{"formula": "trigonal GaB2P2Sb", "sg": "P3m1, no. 156", "xc": "r2SCAN", "minimum optical phonon frequency ω_min at the Γ point (imaginary modes negative) [cm-1]": 90.21, "average κL at 300 K [W m⁻¹ K⁻¹]": 60.90, "lattice thermal conductivity κ⊥ (normal to c) at 300 K [W m⁻¹ K⁻¹]": 65.98, "c-axis component of the lattice thermal conductivity tensor at 300 K [W m⁻¹ K⁻¹]": 50.73, "isotopically pure lattice thermal conductivity κ_pure at 300 K, averaged over x, y and z [W m⁻¹ K⁻¹]": 67.34}
{"formula": "trigonal Pt2ZrSSe5", "sg": "P3m1, no. 156", "case": "ε = +2.25% along [0001], all other strain components zero", "xc": "r2SCAN+D3(BJ)", "minimum optical phonon frequency ω_min at the Γ point (imaginary modes negative) [cm-1]": 21.51}
{"formula": "CuAu-ordered CuInS2", "sg": "P-4m2", "case": "-0.5% biaxial strain in the (001) plane", "xc": "LDA", "minimum optical phonon frequency ω_min at the Γ point (imaginary modes negative) [cm-1]": 67.44}
{"formula": "tetragonal Al2CuNaSe4", "sg": "I-4, no. 82", "xc": "PBEsol", "minimum optical phonon frequency ω_min at the Γ point (imaginary modes negative) [cm-1]": 48.54, "average electronic part of the relative permittivity": 6.488, "directionally averaged long-wavelength refractive index": 2.547}